r²SCAN molecular dynamics gives the recoil ejection of AlF from the surface of clean Al(111) surface after addition of 3.6 F/nm² (AlF kicked as a whole normal to and out of the surface, 3 Al-Al and 2 Al-F bonds to the surface, Al lying 1.57 Å below the top atom, 0.83 nm² lateral cell, 0 K) (remark: this method missed its lab check on differences between elements' cohesive energies; the threshold for a recoil of one of its atoms alone could be quite different) a threshold energy for recoil ejection of 5.50 eV and a threshold recoil energy / frozen-atom removal energy of 1.44.
r²SCAN molecular dynamics gives the recoil ejection of AlF from the surface of fluorinated α-Al2O3(1-102) with 8.2 terminal F and 8.2 bridging F per nm² (AlF pushed outward along the surface normal as a whole, 3 Al-O and 2 Al-F bonds to the substrate, Al 1.57 Å under the highest atom, 1.22 nm² surface cell, 0 K) (remark: not checked against measurements; the fragment may still share charge with the slab where its flight was stopped; the threshold for a recoil of one of its atoms alone could be quite different) a threshold energy for recoil ejection of 15.2 eV and a threshold recoil energy / frozen-atom removal energy of 1.37.
r²SCAN molecular dynamics gives the recoil ejection of Br from the surface of Br-modified Si(100) (13.5 Br atoms/nm² added to the clean p(2×2) buckled-dimer surface) (Br knocked outward at 0° to the surface normal, no atom higher, 1 Br-Si bond to the substrate, 1.18 nm² supercell at 0 K) (remark: this method missed its lab check on differences between elements' cohesive energies) a threshold energy for recoil ejection of 5.34 eV and a threshold recoil energy / frozen-atom removal energy of 1.47.
r²SCAN molecular dynamics gives the recoil ejection of O from the surface of chlorinated monoclinic HfO2(-111), with 2.3 terminal Cl and 6.9 bridging Cl per nm² (kick 25° from the outward normal at a random open azimuth to the O atom, which has 3 O-Hf bonds to the surface and lies 2.20 Å below the highest atom, 1.31 nm² cell at 0 K) (remark: not checked against measurements; it passes close to another atom) a threshold energy for recoil ejection of 11.3 eV and a threshold recoil energy / frozen-atom removal energy of 1.23.
r²SCAN molecular dynamics gives the recoil ejection of F from the surface of clean Mo(100) surface after addition of 1.3 F/nm² (F knocked outward at 0° to the surface normal, no atom higher, 2 F-Mo bonds to the substrate, 0.79 nm² supercell at 0 K) (remark: this method missed its lab check on differences between elements' cohesive energies; the fragment may still share charge with the slab where its flight was stopped) a threshold energy for recoil ejection of 5.62 eV and a threshold recoil energy / frozen-atom removal energy of 1.02.
r²SCAN molecular dynamics predicts that the recoil ejection of Si from the surface of α-cristobalite SiO2(101) with 4.9 F per nm², then modified (O replaced by 2 F: 0.6 per nm²) (kick along the outward normal to the Si atom and not to its ligands, which has 2 Si-O and 2 Si-F bonds to the surface or its ligands and lies 1.00 Å below the highest atom, 1.63 nm² cell at 0 K) (remark: not checked against measurements; it passes close to another atom) has a critical recoil energy for the Si to be ejected as SiF2 of 19.8 eV.
r²SCAN molecular dynamics gives the recoil ejection of O from the surface of fluorinated bixbyite In2O3(111), with 10.1 F per nm² (O sitting 2.36 Å below the top atom, 4-fold coordinated to substrate In, kicked straight out along the normal, lateral cell area 1.78 nm², 0 K) (remark: not checked against measurements) a threshold energy for recoil ejection of 8.30 eV and a threshold recoil energy / frozen-atom removal energy of 1.21.
r²SCAN molecular dynamics predicts that the recoil ejection of Al from the surface of (10-10) face of AlN with no adsorbed species (Al sitting 0.76 Å below the top atom, 4-fold coordinated to substrate N, kicked straight out along the normal, lateral cell area 0.93 nm², 0 K) (remark: not checked against measurements) has a threshold energy for recoil ejection of 17.1 eV and a threshold recoil energy / frozen-atom removal energy of 1.23.
r²SCAN molecular dynamics gives the recoil ejection of H from the surface of β-Si3N4 (0001) face with 6.0 Si–H/nm² plus 6.0 NH/nm² (T = 0 K, cell area A = 1.50 nm², outward recoil ⊥ surface, H bound to 1 surface N, height −0.37 Å relative to the topmost atom) (remark: not checked against measurements) a threshold energy for recoil ejection of 5.09 eV and a threshold recoil energy / frozen-atom removal energy of 1.06.